Crystal, Case, Functional, Remark, Result
H2SO3 (solvent: water), "singlet, protonated at O ×2; ligand, in any protonation state: sulfite", ωB97M-V/SMD//B3LYP-D4 with no outer waters, -, HOMO eigenvalue -10.866 eV; E(LUMO) (may correspond to a diffuse state) 1.041 eV; solvation free energy (continuum model) -49.6 kJ/mol; magnitude of the dipole moment 3.36 D
MoO2Cl2* + Si* → MoO2Cl* + SiCl* over Mo(110) at an Si precoverage of 16.9 per nm², slab area 1.12 × 10⁻¹⁴ cm² per cell, RPBE//rev-vdW-DF2, "this method puts whole depositions too far uphill; the surface itself rearranges; the layer rearranges into a higher form than its reference, and a lower one may exist; a ligand has nearly left the adsorbed molecule", reaction energy with each species adsorbed separately -1.08 eV
amorphous 1:1:4 indium-gallium-zinc oxide, "O atom (neighbours Ga at 1.82 Å (which has 4 O), Zn at 1.97 Å (4 O), In at 2.08 Å (6 O)), pristine, quenched model 4, 1 eV broadening, energies calibrated against the measured ZnO peak", LAK with a full core hole on r2SCAN geometries, such values missed their lab check; a learned potential made the glass, photon energy at which the O K-edge absorption cross section first reaches 0.25 Mb 531.87 eV; spectral centroid E_c of the oxygen K-edge absorption in the range 528 to 548 eV 538.53 eV; photon energy of the 1st of 4 absorption maxima at the oxygen K edge 534.4 eV; O K-edge NEXAFS peak energy (2nd peak out of 4) 537.1 eV; energy of the 3rd of 4 absorption maxima at the oxygen K edge 541.1 eV; location of the 4th of 4 maxima in the O K-edge absorption cross-section 545.5 eV
"AlCl3 adsorbed on Si(111), with one Cl on each top Si atom", "coverage 0.87 per nm², intact", CCSD(T)-corrected RPA+rSE//r2SCAN+rVV10, "not checked against measurements; counts from the monomer, though the vapour can be largely dimers", adsorption energy E_ads (negative = exothermic) -0.34 eV